Q: What does r2SCAN+rVV10 give for Rb₂U₂NpS₆ [No. 12]?
A: The Rb 4p electron count per atom (filled states) is 6.0, the band center ε_4p − EF of occupied Rb states is -12.07 eV, the U 6d electron count per atom (filled states) is 2.2, the U 5f electron count per atom (filled states) is 3.0, the band center ε_5f − EF of occupied U states is -0.82 eV and the Np 6d electron count per atom (filled states) is 1.9.

Q: What does r²SCAN give for La₂NiN₃ [No. 71]?
A: The volume-normalized absorption cross section of a small nanosphere in water (400–700 nm) is 13 μm²/μm³ and the volume-normalized absorption cross section of a small nanosphere in water (700–1350 nm) is 6.1 μm²/μm³.

Q: What does r²SCAN give for NASICON-type AgHf₂(PO₄)₃?
A: The average atomic basin volume of silver from Bader analysis is 22.6 Å3, the average atomic basin volume of hafnium from Bader analysis is 9.8 Å3, the average atomic basin volume of phosphorus from Bader analysis is 2.8 Å3 and the average atomic basin volume of oxygen from Bader analysis is 16.5 Å3.

Q: What does r²SCAN give for CaCu₂F₈ [No. 97]?
A: The V/N is 13 Å3/atom.

Task: estimate the HSE06 result for C4H14F6N8S2Si [P-1].
Answer: calculated smallest valence-to-conduction band separation at the same k-point 4.33 eV and calculated energy gap including spin-orbit interaction 4.33 eV

Q: What does r2SCAN+U give for Sr₂La₃CoFe₄O₁₅ [No. 160]?
A: The Co-site Vzz is 0.20 ×10²¹ V/m², the cobalt electric field gradient (EFG) asymmetry parameter is 0.00, the absolute value of eQV_zz/h at the cobalt nucleus is 1.99 MHz and the maximum cobalt nuclear quadrupole resonance (NQR) frequency is 0.426 MHz.

Task: estimate the r2SCAN+rVV10 result for U₃ZrSb₅ [No. 193].
Answer: average Bader charge of U 1.39 e, average Bader charge of Zr 1.25 e and average Bader charge of Sb -1.09 e

Task: estimate the r²SCAN result for NdMnGeH [No. 129].
Answer: PDOS(EF) of neodymium 5d orbitals per eV per atom of Nd 0.032, PDOS(EF) of manganese 3d orbitals per eV per atom of Mn 0.054, PDOS(EF) of germanium 4s orbitals per eV per atom of Ge 0.001, PDOS(EF) of germanium 4p orbitals per eV per atom of Ge 0.011 and PDOS(EF) of hydrogen 1s orbitals per eV per atom of H 0.002